Crystal, Space group, System, Functional, Computed band gap [eV]
Ga5Al2P3Sb4, R3m, "+3% biaxial strain in the (0001) plane, other dimensions held", HSE12s+SOC, 0.00
Na2InLaIBr5, P1, -, DFT (PBEsol), 2.70